{"compound": "SnAuY₂", "space_group": "Fm3̄m", "method": "r2SCAN+rVV10", "density [g/cm3]": 8.33, "signed distance to the hull of all other phases (positive above) [meV/atom]": 128, "energy of cohesion [eV/atom]": 4.80, "density of states at the Fermi level [per eV per atom]": 0.66}